Simulation summary

1. Ag6LaZn2 (P4/mmm, No. 123): DFT (r2SCAN) abs. cross section per particle volume (small sphere in water, 400–700 nm) 27 μm²/μm³, abs. cross section per particle volume (small sphere in water, 700–1350 nm) 2.5 μm²/μm³
2. Mg8Pt2Au (C2/m): DFT (r2SCAN) abs. cross section per particle volume (small sphere in water, 400–700 nm) 20 μm²/μm³, abs. cross section per particle volume (small sphere in water, 700–1350 nm) 3.2 μm²/μm³
3. Hf3TaZn2 (P4/mmm, No. 123): DFT (r2SCAN) abs. cross section per particle volume (small sphere in water, 400–700 nm) 13 μm²/μm³, abs. cross section per particle volume (small sphere in water, 700–1350 nm) 5.4 μm²/μm³
4. Ba3In7Mg2 (R-3m, No. 166): DFT (r2SCAN) abs. cross section per particle volume (small sphere in water, 400–700 nm) 16 μm²/μm³, abs. cross section per particle volume (small sphere in water, 700–1350 nm) 4.1 μm²/μm³
5. CaPd10Sr (Pmmm, No. 47): DFT (r2SCAN) abs. cross section per particle volume (small sphere in water, 400–700 nm) 20 μm²/μm³, abs. cross section per particle volume (small sphere in water, 700–1350 nm) 4.1 μm²/μm³
6. Pd8Sn (I4/mmm, No. 139): DFT (r2SCAN) abs. cross section per particle volume (small sphere in water, 400–700 nm) 19 μm²/μm³, abs. cross section per particle volume (small sphere in water, 700–1350 nm) 3.9 μm²/μm³
7. Cu4RhSc (F-43m, No. 216): DFT (r2SCAN) abs. cross section per particle volume (small sphere in water, 400–700 nm) 15 μm²/μm³, abs. cross section per particle volume (small sphere in water, 700–1350 nm) 3.7 μm²/μm³
8. Ba2Pd4In3Sn (P-4m2): DFT (r2SCAN) abs. cross section per particle volume (small sphere in water, 400–700 nm) 35 μm²/μm³, abs. cross section per particle volume (small sphere in water, 700–1350 nm) 4.4 μm²/μm³
9. AlPt5Ti (P4/mmm, No. 123): DFT (r2SCAN) abs. cross section per particle volume (small sphere in water, 400–700 nm) 7.1 μm²/μm³, abs. cross section per particle volume (small sphere in water, 700–1350 nm) 2.2 μm²/μm³
10. AuGeMg2 (Pmmn, No. 59): DFT (r2SCAN) abs. cross section per particle volume (small sphere in water, 400–700 nm) 14 μm²/μm³, abs. cross section per particle volume (small sphere in water, 700–1350 nm) 2.0 μm²/μm³
11. B12NaY (Fm-3m, No. 225): DFT (r2SCAN) abs. cross section per particle volume (small sphere in water, 400–700 nm) 4.2 μm²/μm³, abs. cross section per particle volume (small sphere in water, 700–1350 nm) 0.17 μm²/μm³
12. AlLuPt (Pnma, No. 62): DFT (r2SCAN) abs. cross section per particle volume (small sphere in water, 400–700 nm) 19 μm²/μm³, abs. cross section per particle volume (small sphere in water, 700–1350 nm) 5.3 μm²/μm³
13. RhZn2Zr3 (P4/mmm, No. 123): DFT (r2SCAN) abs. cross section per particle volume (small sphere in water, 400–700 nm) 18 μm²/μm³, abs. cross section per particle volume (small sphere in water, 700–1350 nm) 4.3 μm²/μm³
14. MnRh (Cmmm, No. 65): DFT (r2SCAN) abs. cross section per particle volume (small sphere in water, 400–700 nm) 9.6 μm²/μm³, abs. cross section per particle volume (small sphere in water, 700–1350 nm) 3.2 μm²/μm³
15. AlS4Y6 (Cmcm, No. 63): DFT (r2SCAN) abs. cross section per particle volume (small sphere in water, 400–700 nm) 33 μm²/μm³, abs. cross section per particle volume (small sphere in water, 700–1350 nm) 7.4 μm²/μm³
16. AgPd2Si4 (R-3m, No. 166): DFT (r2SCAN) abs. cross section per particle volume (small sphere in water, 400–700 nm) 18 μm²/μm³, abs. cross section per particle volume (small sphere in water, 700–1350 nm) 5.1 μm²/μm³
17. Pt4Rh2W (C2/m, No. 12): DFT (r2SCAN) abs. cross section per particle volume (small sphere in water, 400–700 nm) 7.7 μm²/μm³, abs. cross section per particle volume (small sphere in water, 700–1350 nm) 2.4 μm²/μm³
18. AuB2Mg2Rh5 (P4/mbm, No. 127): DFT (r2SCAN) abs. cross section per particle volume (small sphere in water, 400–700 nm) 17 μm²/μm³, abs. cross section per particle volume (small sphere in water, 700–1350 nm) 4.6 μm²/μm³
19. AgGa2SiSr (Imm2, No. 44): DFT (r2SCAN) abs. cross section per particle volume (small sphere in water, 400–700 nm) 11 μm²/μm³, abs. cross section per particle volume (small sphere in water, 700–1350 nm) 7.2 μm²/μm³
20. Al6AuGe4La2 (R-3m, No. 166): DFT (r2SCAN) abs. cross section per particle volume (small sphere in water, 400–700 nm) 11 μm²/μm³, abs. cross section per particle volume (small sphere in water, 700–1350 nm) 5.9 μm²/μm³
21. Ge4MgPt3Y2 (P-4m2, No. 115): DFT (r2SCAN) abs. cross section per particle volume (small sphere in water, 400–700 nm) 17 μm²/μm³, abs. cross section per particle volume (small sphere in water, 700–1350 nm) 7.9 μm²/μm³
22. NbSnZr (I4/mmm, No. 139): DFT (r2SCAN) abs. cross section per particle volume (small sphere in water, 400–700 nm) 15 μm²/μm³, abs. cross section per particle volume (small sphere in water, 700–1350 nm) 4.9 μm²/μm³
23. AuCuSc (I4mm, No. 107): DFT (r2SCAN) abs. cross section per particle volume (small sphere in water, 400–700 nm) 15 μm²/μm³, abs. cross section per particle volume (small sphere in water, 700–1350 nm) 6.7 μm²/μm³
24. Zr5Sn3Se (P63/mcm): DFT (r2SCAN) abs. cross section per particle volume (small sphere in water, 400–700 nm) 13 μm²/μm³, abs. cross section per particle volume (small sphere in water, 700–1350 nm) 5.6 μm²/μm³